Computed values

- corundum (Al$_{2}$O$_{3}$), Ni dopant on an Al site, total magnetic moment 0 μB for q = +1 and 1 μB for q = 0: HISS (remark: such values missed their lab check) Franck–Condon shift d$_{FC}$ in charge state +1, from the geometry of charge state 0 1.25 eV, Huang–Rhys S of the final charge state +1 after a vertical transition at the geometry of charge state 0 16, 1D effective phonon energy ħΩ, charge +1, +1/0 CCD 69 meV, Franck–Condon shift d$_{FC}$ in charge state 0, from the geometry of charge state +1 1.33 eV, Huang–Rhys S of the final charge state 0 after a vertical transition at the geometry of charge state +1 17, 1D effective phonon energy ħΩ, charge 0, +1/0 CCD 69 meV
- wurtzite ZnO [P6$_{3}$mc], pair made of a Zn-site vacancy and a N dopant on an O site, net spin moment: 0 μB for charge +3, 1 μB for charge +2, metastable defect configuration for charge +2: DD-r²SCAN (remark: it has rearranged away from the named sites; the same atoms are lower as another defect; one charge is never the lowest (negative U); such values missed their lab check) Franck–Condon shift d$_{FC}$ in charge state +3, from the geometry of charge state +2 1.45 eV, Huang–Rhys S of the final charge state +3 after a vertical transition at the geometry of charge state +2 50, 1D effective phonon energy ħΩ, charge +3, +3/+2 CCD 27 meV, 1D effective phonon energy ħΩ, charge +2, +3/+2 CCD 31 meV
- 3C-SiC [F-43m], Mg on Si's site, net spin 2 μB at charge 0 and 1 μB at charge -1: HSE06 (remark: such values missed their lab check) Franck–Condon shift d$_{FC}$ in charge state 0, from the geometry of charge state -1 0.30 eV, Huang–Rhys S of the final charge state 0 after a vertical transition at the geometry of charge state -1 5.4, 1D effective phonon energy ħΩ, charge 0, 0/-1 CCD 46 meV, Franck–Condon shift d$_{FC}$ in charge state -1, from the geometry of charge state 0 0.38 eV, Huang–Rhys S of the final charge state -1 after a vertical transition at the geometry of charge state 0 5.3, 1D effective phonon energy ħΩ, charge -1, 0/-1 CCD 65 meV
- bixbyite In2O3 [Ia-3], Tc on In's site, on the In site with 6 O neighbours at a mean 2.19 Å, net spin 1 μB at charge +3 and 2 μB at charge +2: r2SCAN (remark: such values missed their lab check) Franck–Condon shift d$_{FC}$ in charge state +3, from the geometry of charge state +2 0.76 eV, Huang–Rhys S of the final charge state +3 after a vertical transition at the geometry of charge state +2 18, 1D effective phonon energy ħΩ, charge +3, +3/+2 CCD 35 meV, Franck–Condon shift d$_{FC}$ in charge state +2, from the geometry of charge state +3 0.88 eV, Huang–Rhys S of the final charge state +2 after a vertical transition at the geometry of charge state +3 22, 1D effective phonon energy ħΩ, charge +2, +3/+2 CCD 35 meV
- diamond cubic Si, pair made of an O interstitial and a N interstitial, total magnetic moment 0 μB for q = +1 and 1 μB for q = 0: r2SCAN (remark: one charge is never the lowest (negative U); from an extrapolated curve; such values missed their lab check) Franck–Condon shift d$_{FC}$ in charge state 0, from the geometry of charge state +1 0.27 eV
- hexagonal La$_{2}$O$_{3}$, Hf dopant on a La site, net spin moment: 1 μB for charge 0, 0 μB for charge -1, metastable defect configuration for charge 0: HSE06 (remark: one charge is never the lowest (negative U); such values missed their lab check) Franck–Condon shift d$_{FC}$ in charge state 0, from the geometry of charge state -1 0.84 eV, Huang–Rhys S of the final charge state 0 after a vertical transition at the geometry of charge state -1 26, 1D effective phonon energy ħΩ, charge 0, 0/-1 CCD 25 meV, Franck–Condon shift d$_{FC}$ in charge state -1, from the geometry of charge state 0 0.67 eV, Huang–Rhys S of the final charge state -1 after a vertical transition at the geometry of charge state 0 20, 1D effective phonon energy ħΩ, charge -1, 0/-1 CCD 24 meV
- monoclinic HfO$_{2}$ [P2$_{1}$/c], pair made of a H interstitial and a Nb dopant on a Hf site, net spin moment: 1 μB for charge -1, 2 μB for charge -2, metastable defect configuration for charge -1: HSE06 (remark: the pair isn't bound at some charges; such values missed their lab check) Franck–Condon shift d$_{FC}$ in charge state -1, from the geometry of charge state -2 0.97 eV, Huang–Rhys S of the final charge state -1 after a vertical transition at the geometry of charge state -2 18, 1D effective phonon energy ħΩ, charge -1, -1/-2 CCD 48 meV, Franck–Condon shift d$_{FC}$ in charge state -2, from the geometry of charge state -1 0.96 eV, Huang–Rhys S of the final charge state -2 after a vertical transition at the geometry of charge state -1 18, 1D effective phonon energy ħΩ, charge -2, -1/-2 CCD 46 meV
- cubic GaAs, pair made of an As-site vacancy and a N dopant on an As site, total magnetic moment 0 μB for q = +3 and 1 μB for q = +2: HISS (remark: one charge is never the lowest (negative U); such values missed their lab check) Franck–Condon shift d$_{FC}$ in charge state +3, from the geometry of charge state +2 0.45 eV, Huang–Rhys S of the final charge state +3 after a vertical transition at the geometry of charge state +2 33, 1D effective phonon energy ħΩ, charge +3, +3/+2 CCD 13 meV, Franck–Condon shift d$_{FC}$ in charge state +2, from the geometry of charge state +3 0.31 eV, Huang–Rhys S of the final charge state +2 after a vertical transition at the geometry of charge state +3 25, 1D effective phonon energy ħΩ, charge +2, +3/+2 CCD 12 meV